* triclinic ordered Zr0.25Ti0.75O2 [P1, No. 1], (001) biaxial strain, ε = +1%: PBE longest distance from O to its first shell of neighbours 2.181 Å, strain normal to the (001) plane -0.988 %
* orthorhombic BaMgTe2O7 [Ama2, No. 40], -3% [100] uniaxial strain: r2SCAN longest distance from O to its first shell of neighbours 2.028 Å, mean transverse strain 1.039 %
* orthorhombic ordered Sn0.5Ge0.5O2 [Cmmm, No. 65]: PBE longest distance from O to its first shell of neighbours 2.108 Å
* orthorhombic Si2P2O [Cmc21, No. 36], (001) biaxial strain, ε = -1%: PBE longest distance from O to its first shell of neighbours 1.683 Å, strain normal to the (001) plane 0.155 %
* monoclinic HfMoO5 [Pm, No. 6], (001) biaxial strain, ε = +1.5%: PBEsol longest distance from O to its first shell of neighbours 2.170 Å, strain normal to the (001) plane -0.587 %
* monoclinic V3CrO8 [C2/m, No. 12], (100) biaxial strain, ε = -1.5%: PBE longest distance from O to its first shell of neighbours 1.958 Å, strain normal to the (100) plane 1.793 %
* orthorhombic ordered Ge0.5Si0.5O2 [Cmmm, No. 65], (100) biaxial strain, ε = +0.5%: PBE longest distance from O to its first shell of neighbours 1.967 Å, strain normal to the (100) plane -0.174 %
* BaTiO3 [Amm2], at 3 GPa: PBE longest distance from O to its first shell of neighbours 1.998 Å, change in volume -2.984 %